Calculated properties

## Cd<sub>2</sub>SrBaF<sub>8</sub> [I-4, tetragonal]
HSE06 hybrid DFT results
calculated energy gap: 6.56 eV

## CuGa2GeO6 [P1]
r2SCAN meta-GGA results
calculated energy gap: 1.03 eV

## Ca1 Pa1 Rb2 S4 [P2/m]
HSE06 hybrid DFT results
calculated energy gap: 2.03 eV

## Co<sub>2</sub>Ce<sub>2</sub>Ge<sub>2</sub>C [C2/m, monoclinic]
HSE06 hybrid DFT results
calculated energy gap: 0.00 eV